Q: What does r²SCAN with spin–orbit coupling give for p-type carriers in BaGe2P2 (P4_2mc) (remark: The undoped crystal's own electrons and holes change the coefficient by 10 μV/K or more up to 10¹⁸ per cm³ at 900 K, and the second set's often at heavier doping and lower temperature too. Those values hang on the gap, and on giving electrons and holes the same relaxation time. r2SCAN usually makes a gap too narrow. HSE06 gives these bands a gap of 1.25 eV)?
A: The Seebeck coefficient at 900 K and a carrier concentration of 1e+18 cm⁻³ is 421 μV/K, the Seebeck coefficient at 900 K and a carrier concentration of 1e+19 cm⁻³ is 342 μV/K, the Seebeck coefficient at 900 K and a carrier concentration of 1e+20 cm⁻³ is 177 μV/K and the Seebeck coefficient at 900 K and a carrier concentration of 1e+21 cm⁻³ is 96 μV/K.